Computed values

Task: estimate the DFT-r2SCAN result for monoclinic Sr<sub>6</sub>Pt<sub>2</sub>N [P2<sub>1</sub>/c].
Answer: electronic DOS at the Fermi energy 0.48 per eV per atom

Task: estimate the DFT-r2SCAN result for Sc2Zn15Ga2 [R-3m].
Answer: electronic DOS at the Fermi energy 0.24 per eV per atom